Simulation summary

- amorphous InGaZnO4, O atom (bonded to 2 In and 1 Ga; 3.98 Å from the defect) at an O vacancy holding two H (charge +2; as one H on metal and a hydroxyl; the missing O was bonded to 2 Ga and 1 Zn; nearest metals Ga at 2.0 Å, Zn at 2.1 Å, Ga at 2.5 Å, Ga at 3.1 Å and In at 3.4 Å): r2SCAN (remark: such values missed their lab check; a learned potential made the glass) ¹⁷O quadrupole coupling constant (C_Q) 3.99 MHz, quadrupolar asymmetry parameter η_Q 0.01
- gaseous MoH2Cp2: ωB97X-D3(BJ) dipole moment 1.38 D
- gaseous Si(SiMe3)F2⁻, singlet, anion of: difluoro(trimethylsilyl)silicon: ωB97X-D3(BJ) Si–Si separation 2.410 angstrom, Si(center)–F(ligand) distance 1.693 angstrom, F-Si-F angle (at the central atom) 98 degrees, smallest F-Si-Si angle (at the central atom) 94 degrees, largest F-Si-Si angle (at the central atom) 95 degrees
- cleavage of the Si–O bond by H3PO4 in water for the SiF3-OSiH3 cluster model of SiO2, 3 additional explicit water molecules, 1 M etchant, associative mechanism: LC-ωPBE-D3(BJ)/SMD//B3LYP-D4 (remark: this method missed its lab check; in ωB97M-V/SMD it lies below a neighboring minimum, so is no barrier from that side) Gibbs free energy change at 25 °C from the separated reactants to transition state 1 (Si-O bond-forming step) 26.1 kJ/mol, ΔG(separated reactants → H-transfer TS3) at 25 °C 11.5 kJ/mol
- dissociative electron capture by gaseous GeHF3 to give GeF3⁻ and atomic hydrogen: PBE0-D3(BJ)//ωB97X-D3(BJ) (remark: not checked against measurements) thermodynamic energy threshold E_thr at 0 K -0.19 eV
- α-cristobalite SiO2(101) surface with 4.9 single silanol groups per nm², band of the Si-O stretch of O bonded to Hf and Si (mixed with the Hf-O stretch of O bonded to Hf and Si; one mode per cell) at the reacting site after the step O-H* + HfBr4 → O-HfBr3* + HBr, A_cell = 1.6 nm²: rev-vdW-DF2 (remark: the product may have lower forms) mean bond length ⟨r⟩ of the stretching bonds 1.632 angstrom
- gas-phase dissociative electron attachment e⁻ + ZnEt(NiPr2) → ZnEt⁻ + NiPr2: ωB97M-V//ωB97X-D3(BJ) (remark: not checked against measurements) thermodynamic energy threshold E_thr at 0 K 2.29 eV
- gas-phase reaction W(NtBu)2(NMe2)2 + H2 → W(NtBu)2H(NMe2) + HNMe2: transition-state theory on ωB97M(2)//PBE0-D3(BJ) (remark: not checked against measurements) log10 of the effective first-order rate constant in s⁻¹ for 100 Pa of coreactant at 200 °C -11.0, log10 of the effective first-order rate constant in s⁻¹ for 100 Pa of coreactant at 300 °C -8.4, log10 of the effective first-order rate constant in s⁻¹ for 100 Pa of coreactant at 400 °C -6.6